{"formula": "SnSi2Ge3", "sg": "Cmc21", "xc": "PET-OMAD-S (machine-learned potential)", "G_VRH [GPa]": 36.82, "E_Hill [GPa]": 93.13, "frequency of the highest optical mode at Γ in the computed cell [1/cm]": 393.0, "formation energy referenced to the P63mc phases of SiGe and SnGe [meV/atom]": 9.229, "Poisson's ratio from the Hill-averaged bulk and shear moduli": 0.265, "Vickers hardness predicted by an empirical model [GPa]": 5.560}